We ran revTPSS on RbCoF<sub>3</sub> (P4/mmm) and found that its largest spin moment on one atom is 2.687 μB. In the lab, RbCoF3 (phase not stated) shows an ordered moment of 3 μB (for Co, 4.2 K).
When Ca2MgRhO6 (R-3) (-3.6% biaxial strain in the (0001) plane, other dimensions held) is calculated with HSE06 (remark: not the ground state), the largest spin moment on one atom is 1.580 μB.
When NiOF<sub>3</sub> (C2/m) (uniaxial [010] strain of -0.8%) is calculated with r2SCAN+rVV10, the largest spin moment on one atom is 2.046 μB and the uniaxial stress, positive in tension is -0.919 GPa.
We ran PBEsol on CuRhF<sub>6</sub> (P-3) (remark: doubtful) and found that its largest spin moment on one atom is 0.772 μB and its energy relative to the R-3 order is 54.17 meV/atom.
We ran PBEsol on Ba2GdSbO6 (Fm-3m) and found that its largest spin moment on one atom is 6.758 μB.
When VMoS<sub>2</sub>Te<sub>2</sub> (R3m) is calculated with HSE06+D3(BJ), the largest spin moment on one atom is 1.233 μB.
When Mg<sub>2</sub>Pt<sub>9</sub>Ir (P4/mmm) is calculated with r2SCAN+rVV10 (remark: doubtful), the largest spin moment on one atom is 0.896 μB.
We ran HSE06 on Sr<sub>2</sub>FeAsO<sub>6</sub> (I4/m) (ferromagnetic order) and found that its largest spin moment on one atom is 4.201 μB and its median energy of the optical transitions is 9.697 eV.
We ran LDA on O (P4<sub>1</sub>2<sub>1</sub>2) (at p = 2 GPa) and found that its largest spin moment on one atom is 0.551 μB.
When Mg2ScMoO6 (C2/m) is calculated with HSE06, the largest spin moment on one atom is 0.854 μB.
We ran mTASK on MnSnCl<sub>6</sub> (P312) (remark: not the ground state) and found that its largest spin moment on one atom is 4.653 μB.
We ran r2SCAN on double perovskite Sr<sub>2</sub>NiReO<sub>6</sub> (remark: doubtful: two programs disagree under PBEsol) and found that its largest spin moment on one atom is 1.697 μB.
We ran r2SCAN on Pb<sub>4</sub>MnSe<sub>2</sub>Te<sub>3</sub> (I4mm) (+2.4% biaxial strain in (001), no Poisson relaxation) (remark: not the ground state) and found that its largest spin moment on one atom is 4.592 μB, its energy relative to the unstrained cell is 12.12 meV/atom and its mean in-plane stress, positive in tension is 2.422 GPa.
When HgCoC<sub>4</sub>N<sub>4</sub>Se<sub>4</sub> (I-4) (+1.6% biaxial strain parallel to (001)) is calculated with WC, the largest spin moment on one atom is 2.400 μB.
When FePd<sub>2</sub>Cu (I4/mmm) (parallel spins) is calculated with LDA, the largest spin moment on one atom is 2.990 μB.
When NpNi2Si2 (I4/mmm) (+0.75% biaxial strain in the (110) plane) is calculated with PBEsol (remark: doubtful: the result may have an error that comes from the set-up or the analysis), the largest spin moment on one atom is 3.232 μB.